DFT results

compound & symmetry & system & theory & remark & result \\
\hline
amorphous In-Ga-Zn oxide (In:Ga:Zn = 3:1:1) & - & O atom (bonded to 2 In and 1 Ga; 1.84 Å from the defect) at interstitial H (charge +1; as a hydroxyl; nearest metals Zn at 2.3 Å, In at 2.6 Å, In at 2.6 Å, In at 2.6 Å and In at 3.0 Å) & r²SCAN & such values missed their lab check; a learned potential made the glass; the structure isn't a minimum in HSE06; includes a lasting rearrangement of the glass & NQCC C_Q for ¹⁷O 3.66 MHz; η (EFG) 0.21 \\
α-quartz SiO2 & P3221 & Hf on Si's site next to interstitial Na, net spin 0 μB at charge +1 and 1 μB at charge 0 & HSE & one charge is never the lowest (negative U); from an extrapolated curve; such barriers missed their lab check, and real ones can be far lower & classical barrier for electron capture at charge state +1 (configuration-coordinate diagram) 0.06 eV; non-radiative electron-capture barrier by Marcus theory, starting from charge state +1 0.06 eV \\
the reaction Al(CH3CH(CH2)CH3)2F* → Al(CH3CH(CH2)CH3)F* + CH3CH(CH2)CH3* on Al-terminated Ni2Al3(10-11) & - & - & harmonic transition-state theory on optB88-vdW//rev-vdW-DF2 & the same calculation in rev-vdW-DF2 missed its lab check on barriers & log10 of the forward rate coefficient in s⁻¹ at 200 °C 5.9; log10 of the forward rate coefficient in s⁻¹ at 300 °C 7.0; log10 of the forward rate coefficient in s⁻¹ at 400 °C 7.8; log10 of the site-normalized backward rate constant in s⁻¹ at unit coverages, 300 °C 5.6; log10 of the reactive sticking probability at 300 °C 0.0 \\
glassy In$_{2}$O$_{3}$ & - & O atom (bonded to 3 In; 3.70 Å from the defect) at interstitial H (charge -1; as a hydroxyl; nearest metals In at 2.5 Å, In at 2.7 Å, In at 2.9 Å, In at 2.9 Å and In at 3.1 Å) & r²SCAN & not checked against measurements; a learned potential made the glass; the structure isn't a minimum in HSE06; it may ionize in a larger cell; metals trap two of the electrons, and in HSE06 such forms are almost never as stable as charge +1; without the cell's charged background, about 0.2 eV higher per unit of positive charge; with the core hole its sign may differ & initial-state contribution to the O 1s binding energy shift from the average over O atoms in the defect-free film -0.55 eV; O 1s binding energy shift in the initial-state approximation, relative to the same atom without the defect -0.09 eV \\
hafnium zirconate (HfZrO$_{4}$) & Pc, No. 7 & nearest-neighbor N$_\text{O}$–N$_\text{O}$ pair, polar orthorhombic phase, Hf and Zr in alternate (001) planes, charge +3, spin 1/2, on the O site with 2 Hf and 1 Zr at a mean 2.11 Å and the O site with 2 Hf and 2 Zr at a mean 2.19 Å, about C1 symmetry, nucleus: Zr with 5 O at 1.97 to 2.20 Å and 2 N at 2.26 to 2.42 Å, 2.42 Å from the atom with the most spin & HSE & - & C$_{Q}$(⁹¹Zr) -58.0 MHz; quadrupole asymmetry parameter 0.56; spin-up minus spin-down electron count in the atom's Voronoi cell 0.058 electrons; l = 0 projected spin population in the atom's PAW sphere 0.003 electrons; p-projected spin magnetization within the atom's PAW sphere 0.003 electrons; d-orbital spin population in the atom's PAW sphere 0.035 electrons \\
atomic H adsorbed on Si-terminated TaSi2(10-12) precovered with 7.9 Br per nm² & - & 1.53 nm² cell & rev-vdW-DF2 & the surface itself rearranges; the layer has a lower arrangement that the search missed; may include a further rebuilding of the surface & minimum adsorbate–surface H–Si distance 1.71 Å; minimum adsorbate–surface H–Ta distance 1.90 Å \\
amorphous In-Ga-Zn-O (In:Ga:Zn = 5:1:6) & - & In atom (bonded to 6 O; 3.82 Å from the defect) at interstitial H (charge -1; as H on metal; nearest metals Zn at 1.6 Å, Zn at 1.9 Å, In at 2.0 Å, Zn at 2.2 Å and In at 3.4 Å) & r²SCAN & not checked against measurements; a learned potential made the glass; usually not the lowest form at this charge; without the cell's charged background, about 0.2 eV higher per unit of positive charge; with the core hole its sign may differ & initial-state contribution to the In 1s binding energy shift from the average over In atoms in the defect-free film -0.20 eV; In 1s binding energy shift in the initial-state approximation, relative to the same atom without the defect 0.00 eV \\
diamond-cubic Ge & Fd-3m & Co on Ge's site, at the measured lattice, charge -1, spin 1, about C3v symmetry, nucleus: Ge with 4 Ge at 2.45 to 2.47 Å, 3.97 Å from the atom with the most spin, mean of 3 alike & DD-PBE0 on HSE06 geometries & a mean over unlike nuclei or directions; sensitive to the k-mesh & spin-up minus spin-down electron count in the atom's Voronoi cell 0.003 electrons \\
m-zirconium(IV) oxide & - & nearest-neighbor V$_\text{O}$–Al$_\text{Zr}$ pair, charge 0, spin 1/2, on the O site with 3 Zr at a mean 2.09 Å, about C1 symmetry, nucleus: O with 3 Zr at 2.05 to 2.15 Å, 4.55 Å from the atom with the most spin & HSE & - & p-projected spin magnetization within the atom's PAW sphere 0.013 electrons \\
amorphous InGaZnO$_{4}$ surface with 6.9 OH groups per nm² & - & band of the Si-O stretch of O bonded to Ga and Si (one mode per cell) at the reacting site after the step O-SiH2(NHtBu)* + H2O → O-SiH2(OH)* + tBuNH2 (earlier: SiH2(NHtBu)2 binds at O-H and loses NHtBu as tBuNH2), slab model with a cell area of 1.2 nm² & GGA-PBEsol & one small patch, and a learned potential made the glass; the product may have lower forms & average bond length for the stretching mode 1.621 Å \\
pristine (10$\bar{1}$0) face of GaN & - & ordered monolayer of the phosphonic acid C6H2F5O3P (R-PO(OH)2 → RPO3H* + H*, R = pentafluorophenyl, H* on a surface anion), 3.04 molecules/nm², 1 per cell & r2SCAN+rVV10 on rev-vdW-DF2 geometries & this kind of calculation missed its lab check; such changes were mostly too negative; protons moved, so the layer isn't quite the equation's product & work function shift ΔΦ on coating (vacuum-level step, excluding band bending) 2.06 eV \\
CH$_{3}$CH$_{2}$OH(a) → CH$_{3}$CH$_{2}$O(a) + H(a) on the Mo(110) surface with a preadsorbed iodine density of 5.3 atoms/nm² & - & periodic surface cell of 1.12 square nanometres & optB88-vdW//rev-vdW-DF2 & not checked against measurements; the layer rearranges into a higher form than its reference, and a lower one may exist & reaction energy for separately adsorbed reactants and products -1.01 eV \\
Si(111) surface capped with one H per outermost atom and then modified by adding HF at an areal density of 2.6 nm⁻² & - & recoil ejection of F from the surface, 4.881 eV F recoil perpendicular to and away from the surface, outermost site, 1 F–Si surface bond, cell area 1.15 nm², 0 K, one run & r2SCAN molecular dynamics & - & angle of departure from the surface normal as the recoiling F$_{3}$Si comes clear 44 degrees; in-plane COM kinetic energy of the outgoing F$_{3}$Si as it escapes the surface 0.21 eV; KE_rot + KE_vib of F$_{3}$Si as it clears the surface 0.61 eV; E$_{kin}$ of the slab at the instant the ejected F$_{3}$Si clears the surface 0.21 eV; maximum substrate atom displacement at the moment of F$_{3}$Si escape 2.30 Å \\
amorphous In-Ga-O with In:Ga = 1:5 & - & Ga atom (bonded to 5 O at 1.83 to 2.26 Å), non-defective cell, melt-quench realization 6 & r²SCAN & such values missed their lab check; a learned potential made the glass & C_Q(⁷¹Ga) 23.5 MHz; η (EFG) 0.57 \\
ZrSiO4 & I41/amd & P on Si's site next to a vacancy of Si, charge 0, spin 1/2, about Cs symmetry, nucleus: Si with 4 O at 1.62 to 1.64 Å, 3.38 Å from the atom with the most spin & DD-PBE0 on HSE06 geometries & the isotropic part lacks core polarization & Fermi-contact hyperfine coupling a for silicon-29 0.24 MHz; axial spin-dipolar term b of the ²⁹Si A-tensor (A∥ = a$_{iso}$ + 2b) -0.38 MHz \\
single interstitial Mo atom in a-Hf$_{2}$Si$_{2}$O$_{5}$N$_{2}$ & - & in charge state +5, E$_{F}$ = (E$_{VBM}$ + E$_{CBM}$)/2, averaged over the most favourable site per cell & r2SCAN+rVV10 on r2SCAN geometries & not checked against measurements; a learned potential made the glass & dissolution energy relative to bulk Mo 4.85 eV; solution energy with a gas-phase Mo atom as reference -1.13 eV \\
A-lanthanum sesquioxide & - & nearest-neighbor V$_\text{La}$–Ge$_\text{La}$ pair, charge -1, spin 1/2, about C1 symmetry, nucleus: Ge with 4 O at 1.76 to 1.79 Å, part of the defect, 3.37 Å from the atom with the most spin & PBEsol on HSE06 geometries & this charge is never the stable one; the isotropic part lacks core polarization & ⁷³Ge isotropic HF parameter a 3.32 MHz; ⁷³Ge anisotropic hf coupling A$_{aniso}$ (A∥ = A$_{iso}$ + 2A_aniso) -0.11 MHz \\
a single In adatom at a B step (with a triangular microfacet) of Ir(111) & - & - & transition-state theory on RPBE with r2SCAN+rVV10's prefactor & the same calculation in r2SCAN+rVV10 missed its lab check on barriers & per-path rate constant for hopping along the foot of the step at 25 °C 4.1e+08 s⁻¹; per-path rate constant for hopping along the foot of the step at 100 °C 2.2e+09 s⁻¹; per-path rate constant for hopping along the foot of the step at 250 °C 1.5e+10 s⁻¹; per-path rate constant for hopping along the foot of the step at 400 °C 4.2e+10 s⁻¹ \\
In dangling bond (backed by two P and one O) with Si in place of the In near the interface of Al2O3 on In-terminated InP(001) & - & depth 0.3 Å in InP from interface 2, between its lower cation-terminated (001) face and Al$_{2}$O$_{3}$ & HSE & one site in one model; one charge is only metastable; the defect moves or rebonds away from this site; a nearby site is lower; a lower state of another sort isn't counted; this method missed its lab check & (+1/0) charge transition level above the VBM of InP 3.00 eV \\
gas-phase dissociative ionization e⁻ + PH(NEtMe)2 → P(NEtMe)2⁺ + H + 2 e⁻ & - & - & B2GP-PLYP-D3(BJ)//ωB97X-D3(BJ) & not checked against measurements & thermochemical threshold E$_{th}$(0 K) 8.40 eV \\
bare Ru(0001) & - & Cl atom (bonded to Si) of intact adsorbed SiMeCl3, coverage 0.99 per nm² & r2SCAN on r2SCAN+rVV10 geometries & at best metastable, as a reacted form is lower; the hole is probably overscreened in this small cell; a charge-transfer final state, so the main line may lie higher & Bader charge of Cl with the core hole (hole charge included) -0.10 e; increase in the adsorbate's Bader electron population with the core hole (an overestimate of the charge transfer) 0.64 \\
c-SrTiO$_{3}$:F (Pm-3m) with F_O on 2.08% of O sites, 1.0×10²¹ cm⁻³ & - & periodic dopants in the neutral charge state, lattice vectors of the r2SCAN-relaxed undoped host, spin-orbit effects omitted & r²SCAN & not checked against measurements; forms that distort the whole host were lower & E$_{F}$ − E$_{CBM}$ of the pure host at equal electron concentration with a homogeneous compensating background charge 0.153 eV \\
Si$_{2}$Cl$_{6}$* dissociation into SiCl$_{2}$SiCl$_{3}$* and Cl* on the Si-terminated (112) surface of tetragonal MoSi$_{2}$ with 4.8 preadsorbed Br atoms per nm² & - & periodic surface cell of 1.24 square nanometres & rev-vdW-DF2 & this method missed its lab check on clean surfaces' barriers; the surface itself rearranges; the layer rearranges into a higher form than its reference, and a lower one may exist; the saddle is mainly another motion than the bond's breaking; the clean surface's value is doubtful & ΔE$_{TS}$ relative to the clean surface (gas-phase reference for both) 1.52 eV \\
the aqueous cleavage of the Si-O bond of Si(CH=CH2)(CH3)2-OSiH3 (a cluster model of a silylated oxide or low-k film) by water (helped by H3PO4) & - & 3 further explicit waters, etchant at 1 mol/L, associative path & PBE0-D3(BJ)/SMD//B3LYP-D4 & this method missed its lab check & free energy of activation ΔG$_{act}$ (25 °C, max. rise from reactants or any prior minimum) 103.9 kJ mol⁻¹; log10(k$_{Eyring}$/s⁻¹) per bond at 25 °C with 1 mol/L etchant -5.4 \\